DFT results

VAsO4 [P21212] by r2SCAN+U → theoretical density 5.48 g/cm^3
intermetallic Pt2CuAl [Fm-3m, No. 225] by r2SCAN meta-GGA → theoretical density 14.50 g/cm^3, crystal binding energy relative to isolated atoms 5.42 eV atom⁻¹, Fermi-level density of states 0.45 per eV per atom
KTlO2 (potassium thallium oxide) [R-3m, No. 166] by r2SCAN+rVV10 → theoretical density 7.39 g/cm^3, signed distance to the hull of all other phases (positive above) -149 meV per atom, crystal binding energy relative to isolated atoms 3.49 eV atom⁻¹
Cs3Pd6Te2Se6 [Amm2] by r2SCAN meta-GGA → theoretical density 5.33 g/cm^3, signed distance to the hull of all other phases (positive above) 55 meV per atom, crystal binding energy relative to isolated atoms 3.43 eV atom⁻¹, Fermi-level density of states 0.37 per eV per atom
mercury(II) telluride (HgTe) [Pm-3n, No. 223] by r2SCAN+rVV10 → theoretical density 6.24 g/cm^3, signed distance to the hull of all other phases (positive above) 144 meV per atom, crystal binding energy relative to isolated atoms 1.64 eV atom⁻¹, Fermi-level density of states 0.01 per eV per atom [lab value: HgTe (F-43m): density 8.17 g/cm³, cohesive energy 1.64 eV per atom]
intermetallic Sc2Tl [P63/mmc, No. 194] by r2SCAN meta-GGA → theoretical density 7.08 g/cm^3, signed distance to the hull of all other phases (positive above) -26 meV per atom, crystal binding energy relative to isolated atoms 3.75 eV atom⁻¹, Fermi-level density of states 0.87 per eV per atom
Co2TiIn [Fm-3m] by r2SCAN meta-GGA → theoretical density 8.29 g/cm^3, signed distance to the hull of all other phases (positive above) -25 meV per atom, crystal binding energy relative to isolated atoms 4.40 eV atom⁻¹, Fermi-level density of states 0.30 per eV per atom
intermetallic ZrNiGa [P-62m, No. 189] by DFT (PBE) → theoretical density 7.66 g/cm^3, signed distance to the hull of all other phases (positive above) -83 meV per atom, crystal binding energy relative to isolated atoms 5.19 eV atom⁻¹, Fermi-level density of states 0.34 per eV per atom